First-principles data

With r2SCAN meta-GGA, we obtain for In2C3N6 (space group #167) a clamped-ion permittivity ε_∞ computed with the r2SCAN functional of 3.82.
Calculations on the (100) surface of Mn5O8 (space group C2/m) with r2SCAN meta-GGA yield an E_vac − E_VBM of 4.36 eV.